DFT results

## CsTl3Cd2Ti2O8 (P-4)
HSE06 results
volumetric mass density: 6.524 g/cm^3
average nearest-neighbor distance ⟨dNN⟩: 2.121 angstrom
unit-cell edge length a: 5.972 angstrom
lattice constant c: 8.527 angstrom
average distance between Cs and its 4 nearest neighbours: 2.988 angstrom
average distance between Tl and its 4 nearest neighbours: 2.825 angstrom